## MnPd14Ga (P4/mmm), Mn_Pd⁰ center (site 3 of 5), 32-atom supercell, referenced to the pure elements
r²SCAN results
E_f: -1.30 eV

## ordered In0.625Al0.375As (Pm), V_As⁰ center (site 8 of 8), 32-atom supercell, referenced to the pure elements
r²SCAN results
E_f: 3.20 eV

## In2AlN3 (P3m1), V_In⁰ center (site 2 of 4), 36-atom supercell, referenced to the pure elements
PET-OMat-S (machine-learned potential) results
E_f: 5.80 eV

## ZrPtIn5 (P4/mmm), V_In⁰ center (11-fold site), 28-atom supercell, referenced to the pure elements
HSE06 results
remark: doubtful: it includes the strain energy of another functional's geometry
E_f: 0.22 eV

## ordered Ge1.5Si1.5N4 (P-6), F_i⁰ center, 28-atom supercell, referenced to the pure elements
r²SCAN results
remark: doubtful: a missing or small moment may come from starting with too little spin, or none
E_f: -0.41 eV

## ordered Sn0.5Ge1.5C (P3m1), Ge_i⁰ center, 24-atom supercell, referenced to the pure elements
r²SCAN results
E_f: 3.64 eV

## LiVN2 (I-42d), neutral antisite vanadium on the lithium sublattice, 40-atom supercell, referenced to the pure elements
r²SCAN+rVV10 results
E_f: 0.15 eV

## CaSc2In9 (P4/mmm), V_In⁰ center (site 2 of 4), 24-atom supercell, referenced to the pure elements
HSE06 results
remark: doubtful: it includes the strain energy of another functional's geometry
E_f: 0.90 eV

## SrCa2Zn2Si2 (R-3m), Sr_Ca⁰ center, 28-atom supercell, referenced to the pure elements
r²SCAN results
E_f: 0.01 eV

## CaMnAsH (P4/nmm), neutral Ca vacancy, 32-atom cell, from the pure elements
MACE-MPA-0 (machine-learned potential) results
E_f: 3.46 eV

## IrCoNi2Al4 (I4mm), neutral Al vacancy (site 1 of 2), 32-atom cell, from the pure elements
mBEEF results
remark: doubtful: it includes the strain energy of another functional's geometry
E_f: 2.98 eV

## NaY2AgSe4 (P2/m), V_Y⁰ center (site 1 of 2), 32-atom supercell, referenced to the pure elements
r²SCAN+rVV10 results
E_f: 7.51 eV

## PdCuSn4 (Fmmm), neutral Pd-on-Cu antisite, 24-atom cell, from the pure elements
optB88-vdW results
remark: doubtful: it includes the strain energy of another functional's geometry
E_f: -1.13 eV

## Mg2Al2S2Se3, V_Se⁰ center (3-fold site) in a sheet, 36-atom supercell, referenced to the pure elements
TPSS results
remark: doubtful: it includes the strain energy of another functional's geometry
E_f: 3.98 eV

## Pt2Zn3Sn2 (P63/mmc), neutral Pt vacancy (11-fold site), 42-atom cell, from the pure elements
WC results
remark: doubtful: it includes the strain energy of another functional's geometry
E_f: 2.33 eV

## AuCoO2 (P63/mmc), neutral H interstitial, 32-atom cell, from the pure elements
GGA-PBEsol results
E_f: 0.73 eV

## Hf4NO (P-1), V_N⁰ center, 36-atom supercell, referenced to the pure elements
MACE-MPA-0 (machine-learned potential) results
E_f: 3.62 eV

## Si6Ge5Sn (Pm), V_Ge⁰ center (site 2 of 5), 24-atom supercell, referenced to the pure elements
HSE06 results
remark: doubtful: it includes the strain energy of another functional's geometry
E_f: 2.16 eV

## Ca3PdIn3Ge2 (P31m), Pd_Ge⁰ center, 27-atom supercell, referenced to the pure elements
SOGGA results
remark: doubtful: it includes the strain energy of another functional's geometry
E_f: -0.03 eV

## Mg3Cd3S2Se4 (Cm), neutral Se vacancy (site 4 of 4), 36-atom cell, from the pure elements
GGA-PBEsol results
E_f: 3.34 eV

## Y2PtSi (Amm2), V_Pt⁰ center, 24-atom supercell, referenced to the pure elements
GAM results
remark: doubtful: it includes the strain energy of another functional's geometry
E_f: 3.00 eV

## MnAuO3 (P2_1/m), Au_i⁰ center, 30-atom supercell, referenced to the pure elements
vdW-DF-cx results
remark: not the ground state; doubtful: it includes the strain energy of another functional's geometry
E_f: 3.28 eV

## Cu2MnSiS4 (I-42m), V_Mn⁰ center, 32-atom supercell, referenced to the pure elements
LDA results
remark: doubtful: it includes the strain energy of another functional's geometry
E_f: 1.40 eV

## MnIr2Co (P4/mmm), N_i⁰ center, 32-atom supercell, referenced to the pure elements
PET-OMat-S (machine-learned potential) results
E_f: 1.25 eV

## Pt2CuGa (I4/mmm), V_Cu⁰ center, 32-atom supercell, referenced to the pure elements
r²SCAN+SOC results
E_f: 0.54 eV

## ordered Ga0.375Al0.625As (Pm), As_Ga⁰ center (site 2 of 3), 64-atom supercell, referenced to the pure elements
GGA-PBEsol results
E_f: 2.02 eV

## MgCd5S2Te4 (Cm), V_Te⁰ center (site 3 of 4), 24-atom supercell, referenced to the pure elements
SCAN+rVV10 results
remark: doubtful: it includes the strain energy of another functional's geometry
E_f: 2.61 eV

## CsNa2As (Pmmn), neutral As vacancy, 32-atom cell, from the pure elements
LDA results
remark: doubtful: it includes the strain energy of another functional's geometry
E_f: 2.47 eV

## Al2O3 (Cm), V_O⁰ center (3-fold site), in the oxygen-rich limit, using a cell of 30 atoms
GGA-PBEsol results
E_f: 6.69 eV

## ordered Cd0.5Zn0.5O (P-4m2), Cd_Zn⁰ center, 32-atom supercell, referenced to the pure elements
SevenNet-l3i5 (machine-learned potential) results
E_f: 0.94 eV

## LaOH (F-43m), neutral O vacancy, 24-atom cell, from the pure elements
AM05 results
remark: doubtful: it includes the strain energy of another functional's geometry
E_f: 6.22 eV

## Y2TaPd9 (P4/mmm), neutral Y vacancy, 24-atom cell, from the pure elements
GGA-PBEsol results
E_f: 5.48 eV